Computed values

Formula & Space group & System & Functional & Remark & Result \\
\hline
GeO₂ (germanium dioxide) & No. 1 & - & DFT (r2SCAN) & - & shortest Ge–O bond length 1.71 angstrom \\
Ba₂Au₄Ga₃Si & No. 115 & - & DFT (r2SCAN) & - & barium 5p occupation number per atom 6.0; mean energy of the filled barium 5p states measured from the Fermi level -13.51 eV; gold 5d occupation number per atom 9.6; mean energy of the filled gold 5d states measured from the Fermi level -5.03 eV; gallium 4s occupation number per atom 1.5; mean energy of the filled gallium 4s states measured from the Fermi level -6.15 eV \\
SrMg₃SnN₄ & No. 88 & - & DFT (r2SCAN) & - & hole effective mass in the ab plane 2.0 m_0; c-axis hole mass mh,c 6.8 m_0 \\
YSc₂AuN & No. 123 & - & DFT (r2SCAN) & - & Bader volume averaged over Y sites 14.8 Å³; Bader volume averaged over Sc sites 11.8 Å³; Bader volume averaged over Au sites 38.9 Å³; Bader volume averaged over N sites 14.5 Å³ \\
Pd₂CuZn & No. 225 & - & DFT (r2SCAN) & - & palladium 4d occupation number per atom 9.5; mean energy of the filled palladium 4d states measured from the Fermi level -3.08 eV; copper 3d occupation number per atom 9.8; mean energy of the filled copper 3d states measured from the Fermi level -2.34 eV; zinc 3d occupation number per atom 10; mean energy of the filled zinc 3d states measured from the Fermi level -7.27 eV \\
BaZn5 & Cmcm & - & DFT (r2SCAN) & - & mean atomic volume 19.6 A^3/atom \\
CaYNiO4 & I4mm & - & r²SCAN+U & - & σ_abs/V for a small spherical nanoparticle in water at λ = 400–700 nm 8.5 μm²/μm³; σ_abs/V for a small spherical nanoparticle in water at λ = 700–1350 nm 15 μm²/μm³ \\
Nb₂MnAl₃ & No. 194 & - & DFT (r2SCAN) & - & density of states at the Fermi level 0.51 per eV per atom \\
Ir₂CoGa & No. 225 & - & DFT (r2SCAN) & - & modulus of the Ir atomic spin moment with SO coupling 0.33 Bohr magnetons; modulus of the Co atomic spin moment with SO coupling 2.05 Bohr magnetons; net spin moment with SOC 2.59 μB per formula unit \\
VO(OH)₂ (vanadyl hydroxide) & No. 15 & - & hybrid DFT (HSE06) & - & max abs(m) in V atomic spheres 0.73 Bohr magnetons; max abs(m) in O atomic spheres 0.10 Bohr magnetons \\
Co4Al3Ge & Pmmm & - & DFT (r2SCAN) & - & product of resistivity and electron mean free path along the least favourable axis 20.4 ×10⁻¹⁶ Ω m² \\
CuNpO2(TeO3)2 & P-1 & - & r²SCAN+rVV10 & - & hole effective mass at 28° from [11̄1] 2.1 m_0; hole effective mass at 12° from [111] 3.4 m_0; hole effective mass at 8° from [101̄] 5.5 m_0 \\
spinel magnesium orthogermanate & - & - & DFT (r2SCAN) & - & energy separation ΔE to the next valence band 0.00 eV \\
C₁₄H₁₈CuMo₄N₁₀O₁₃ & No. 2 & - & r²SCAN+rVV10 & - & Pugh's ratio B/G 2.24; speed of sound (longitudinal) 4.32 km/s; shear sound velocity 2.28 km/s; average sound velocity 2.55 km/s; θD 352 K; minimum lattice thermal conductivity 1.1 W/(m·K) \\
HfZr₂CoCu₂Al₃ & No. 38 & - & DFT (r2SCAN) & - & interband ε2 at 3 eV 14; interband ε2 at 5 eV 8.1 \\
La₂MnCdAs₂O₂ & No. 115 & - & DFT (r2SCAN) & - & electron band mass 0.65 m_0 \\
Li₂PtAl & No. 216 & - & DFT (r2SCAN) & - & shear elastic modulus 40.5 GPa; Young's modulus (Y) 106 GPa; lateral contraction ratio ν 0.31; crystallographic density Dx 7.21 g/cm3; inverse volume compressibility 91.6 GPa; universal anisotropy factor AU 1.9 \\
Sr2Co2P2N & C2/m & - & DFT (r2SCAN) & With all its spins parallel, the crystal lies 22 meV per spin above this order in r2SCAN, which is far less than in the model. So its spins don't follow the model, and none of these values can be relied on & average spin moment per Co atom including induced moments 1.26 Bohr magnetons \\
NiGeTe & No. 31 & - & DFT (r2SCAN) & - & tellurium 5s occupation number per atom 1.8; mean energy of the filled tellurium 5s states measured from the Fermi level -12.00 eV; tellurium 5p occupation number per atom 4.1; mean energy of the filled tellurium 5p states measured from the Fermi level -3.85 eV \\
Y₂MgSn & No. 123 & - & DFT (r2SCAN) & - & yttrium 4d occupation number per atom 2.3; mean energy of the filled yttrium 4d states measured from the Fermi level -1.71 eV; tin 5s occupation number per atom 1.4; mean energy of the filled tin 5s states measured from the Fermi level -7.81 eV; tin 5p occupation number per atom 3.3; mean energy of the filled tin 5p states measured from the Fermi level -2.51 eV \\
Na₄NpO₅ & No. 87 & - & r²SCAN+U & - & shortest Np–O bond length 2.00 angstrom; shortest Na–O bond length 2.33 angstrom \\
LaFeIn₂ & No. 63 & - & DFT (r2SCAN) & - & Bader volume averaged over La sites 24.4 Å³; Bader volume averaged over Fe sites 18.6 Å³; Bader volume averaged over In sites 26.5 Å³ \\
Pt₂AuAl & No. 123 & - & DFT (r2SCAN) & - & Re(ε) at 633 nm -9.8; imaginary part of the relative permittivity at 633 nm 17 \\
ScIrAu₂ & No. 123 & 193Ir Mössbauer effect & DFT (r2SCAN) & - & Ir Mössbauer shift δ (w.r.t. Ir metal) -0.68 mm/s \\